Calculated properties

According to r²SCAN ΔSCF on HSE06 geometries, a Ga atom (bonded to 1 H at 1.64 Å and 3 N at 1.94 to 1.97 Å; bonded to the added H; 0.9 Å into the GaN from the interface at the Ga face (0001) of GaN) at an O vacancy with added 2 H (charge 0; 0.7 Å into the amorphous Al2O3 from the interface at the Ga face (0001) of GaN) in a stack of Al2O3 film on the GaN(0001) substrate (remark: atoms' shifts narrowly missed their lab check; one small model of the interface; the glass has partly ordered) has an EB(Ga 2p) − ⟨EB⟩(Ga 2p inside defect-free GaN) of 0.09 eV.
At the PBEsol ΔSCF on r²SCAN geometries level, a Be–Ga defect pair (Be_Ga–Ga_As) in zincblende GaAs in F-43m (charge -1, atom: Ga with 3 Ga at 2.38 Å, part of the defect) (remark: such values missed their lab check, which had only other elements; one k-point can split like atoms by about 0.3 eV; less sure, as charge may have moved towards the hole) shows a Ga 2p binding energy shift with respect to the pristine bulk of -0.97 eV.